{"compound": "bare α-Al2O3(0001)", "system": "surface Al atom (bonded to 3 O, and to O of the adsorbate; 0.4 Å above the adsorbate-free surface's top heavy atom) beside adsorbed atomic O, coverage 0.73 per nm²", "method": "r2SCAN on r2SCAN+rVV10 geometries", "net Bader charge of the aluminum atom in the ground state [e]": 2.46, "Al Bader charge (core-hole state, incl. hole charge) [e]": 2.92}
{"compound": "clean (10-10) surface of AlN", "system": "surface Al atom (bonded to 3 N, and to N of the adsorbate; level with the adsorbate-free surface's top heavy atom; one of 2 alike) beside intact adsorbed SiH(NMe2)3, at a coverage of 1.08/nm²", "method": "r2SCAN on r2SCAN+rVV10 geometries", "remark": "at best metastable, as a reacted form is lower", "net Bader charge of the aluminum atom in the ground state [e]": 2.39, "Al Bader charge (core-hole state, incl. hole charge) [e]": 2.65}
{"compound": "hydrogen-passivated Si(100)-2×1 surface with a single H on every dimer atom", "system": "Al atom (in C2H6Al; bonded to 2 C, and to Si of the surface) of the adsorbed product of the step Si-H* + AlMe3 → Si-AlMe2* + CH4, at a coverage of 0.85/nm²", "method": "r2SCAN on r2SCAN+rVV10 geometries", "remark": "the product may have lower forms", "net Bader charge of the aluminum atom in the ground state [e]": 2.12, "Al Bader charge (core-hole state, incl. hole charge) [e]": 1.39, "extra electrons in the adsorbate's Bader volumes with the core hole relative to the ground state (overestimate of charge transfer)": 1.19}
{"compound": "clean (100) surface of TiN", "system": "Al atom (bonded to 3 C, and to N of the surface) of intact adsorbed AlEt3, at a coverage of 0.86/nm²", "method": "r2SCAN on r2SCAN+rVV10 geometries", "remark": "the hole is probably overscreened in this small cell", "Al Bader charge (core-hole state, incl. hole charge) [e]": 2.29, "extra electrons in the adsorbate's Bader volumes with the core hole relative to the ground state (overestimate of charge transfer)": 0.50}
{"compound": "Al adatom on freestanding 1H-MoS2 (monolayer) with one Mo atom substituted by Re", "system": "at its landing site", "method": "r2SCAN+rVV10", "q_Bader(Al) [e]": 1.03, "Hirshfeld atomic spin moment, Al [Bohr magnetons]": 0.00, "total magnetic moment [Bohr magnetons]": 0, "shortest Al–S distance d_min [angstrom]": 2.52, "shortest Al–Mo distance d_min [angstrom]": 3.25}
{"compound": "clean (110) surface of NiAl", "system": "surface Al atom (bonded to 6 Ni and 3 Al, and to Cl of the adsorbate; 0.1 Å above the adsorbate-free surface's top heavy atom; one of 4 alike) beside intact adsorbed TiCl4, at a coverage of 1.08/nm²", "method": "r2SCAN on r2SCAN+rVV10 geometries", "net Bader charge of the aluminum atom in the ground state [e]": 1.72, "Al Bader charge (core-hole state, incl. hole charge) [e]": 0.23}
{"compound": "OH-terminated amorphous HfO2 (6.7 OH nm⁻²)", "system": "Al atom (bonded to 3 C, and to O of the surface) of intact adsorbed AlMe3, at a coverage of 0.84/nm²", "method": "r2SCAN on r2SCAN+rVV10 geometries", "remark": "one small patch, and a learned potential made the glass; a bond of the surface opens", "net Bader charge of the aluminum atom in the ground state [e]": 2.33, "Al Bader charge (core-hole state, incl. hole charge) [e]": 2.47, "extra electrons in the adsorbate's Bader volumes with the core hole relative to the ground state (overestimate of charge transfer)": 0.17}
{"compound": "bare RuAl(110)", "system": "surface Al atom (bonded to 6 Ru and 3 Al, and to Cl of the adsorbate; level with the adsorbate-free surface's top heavy atom; one of 3 alike) beside reacted SiMeCl3 (split into CH3Si (on Al and Ru) and 3 × Cl (on Al and Ru)), coverage 1.00 per nm²", "method": "r2SCAN on r2SCAN+rVV10 geometries", "remark": "other products may be lower", "net Bader charge of the aluminum atom in the ground state [e]": 1.88, "Al Bader charge (core-hole state, incl. hole charge) [e]": 0.56, "CLS_max − CLS_min for Al 2p3/2 over like atoms (initial state) [eV]": 0.29}
{"compound": "Ta4N3", "space_group": "I4/mmm", "system": "Al on N's site, an ordered alloy, the lowest of the inequivalent sites", "method": "r2SCAN meta-GGA", "Al Bader charge [e]": 0.18, "Al magnetic moment [Bohr magnetons]": 0.0, "relaxation volume [Å^3]": 13.6, "closest Al-Ta contact [angstrom]": 2.41, "closest Al-N contact [angstrom]": 3.13}
{"compound": "interstitially incorporated Al in amorphous Ru50Zr50", "system": "initially placed in the largest voids and relaxed, averaged over sites", "method": "r2SCAN meta-GGA", "remark": "a learned potential made the glass", "Bader partial charge of aluminum at rest, not at the saddle point [e]": 0.87, "V_B(Al), relaxed site [Å^3]": 11.8, "local magnetic moment of Al in the relaxed position [Bohr magnetons]": 0.0, "minimum interatomic distance to Al at its resting site [angstrom]": 2.53}
{"compound": "clean (111) surface of copper", "system": "Al atom (in Al2Cl5; bonded to 3 Cl, and to 3 Cu of the surface; one of 2 alike) of reacted Al2Cl6 (split into Al2Cl5 (on Cu) and Cl (on Cu)), at a coverage of 1.14/nm²", "method": "r2SCAN on r2SCAN+rVV10 geometries", "remark": "other products may be lower", "net Bader charge of the aluminum atom in the ground state [e]": 2.11, "Al Bader charge (core-hole state, incl. hole charge) [e]": 1.54, "extra electrons in the adsorbate's Bader volumes with the core hole relative to the ground state (overestimate of charge transfer)": 1.36, "CLS_max − CLS_min for Al 2p3/2 over like atoms (initial state) [eV]": 0.10}
{"compound": "TaB2", "space_group": "P6/mmm, no. 191", "system": "substitutional aluminum on the tantalum site", "method": "r2SCAN meta-GGA", "Al Bader charge [e]": 2.45, "Al magnetic moment [Bohr magnetons]": 0.0, "relaxation volume [Å^3]": -2.0, "closest Al-B contact [angstrom]": 2.40, "closest Al-Ta contact [angstrom]": 3.09}
{"compound": "interstitially incorporated Al in amorphous LaAlO3", "system": "charge state +3, averaged over the lowest-energy site in each cell", "method": "r2SCAN meta-GGA", "remark": "a learned potential made the glass", "q_Bader(Al) [e]": 2.56, "total magnetic moment [Bohr magnetons]": 0}
{"compound": "clean (111) surface of aluminum", "system": "surface Al atom (bonded to 9 Al, and to Cl of the adsorbate; 0.1 Å above the adsorbate-free surface's top heavy atom; one of 2 alike) beside intact adsorbed BCl3, at a coverage of 0.91/nm²", "method": "r2SCAN on r2SCAN+rVV10 geometries", "net Bader charge of the aluminum atom in the ground state [e]": 0.39, "Al Bader charge (core-hole state, incl. hole charge) [e]": -0.87}
{"compound": "TiN(001)/m-HfO2(010)/TiN(001) stack with 7.5 extra O atoms per nm²", "system": "added Al atom (bonded to 5 O at 1.82 to 1.87 Å; 3.4 Å into the monoclinic HfO2(010) from the electrode's outer plane) at Al on Hf's site (3.4 Å into the monoclinic HfO2(010) from the electrode's outer plane) in a stack", "method": "r2SCAN meta-GGA", "remark": "one small model of the interface", "ground-state net Bader charge on the aluminum atom [e]": 2.59, "number of screening electrons drawn onto the core-hole atom in states within roughly 1 eV of the Fermi energy": 0.00}
{"compound": "W(110)/amorphous Al2O3/W(110) stack", "system": "Al atom (bonded to 3 O at 1.82 to 1.95 Å and 4 W at 2.71 to 3.21 Å; 2.2 Å into the amorphous Al2O3 from the electrode's outer plane) in a stack", "method": "r2SCAN meta-GGA", "remark": "one small model of the interface; the stack has a lower, rebuilt form", "ground-state net Bader charge on the aluminum atom [e]": 2.01, "number of screening electrons drawn onto the core-hole atom in states within roughly 1 eV of the Fermi energy": 0.12}